DFT results

Compound	Method	Result
Nb<sub>2</sub>Se<sub>9</sub>(010) deposited on MoO<sub>3</sub>(100)	r²SCAN+rVV10 with HSE06 band edges	valence band offset (Nb<sub>2</sub>Se<sub>9</sub> relative to MoO<sub>3</sub>) 2.50 eV; conduction band offset (Nb<sub>2</sub>Se<sub>9</sub> relative to MoO<sub>3</sub>) 0.79 eV
BaMoO<sub>4</sub>(112) deposited on MnTe(0001)	r²SCAN+rVV10 with HSE06 band edges	valence band offset (BaMoO<sub>4</sub> relative to MnTe) -3.63 eV; conduction band offset (BaMoO<sub>4</sub> relative to MnTe) 0.83 eV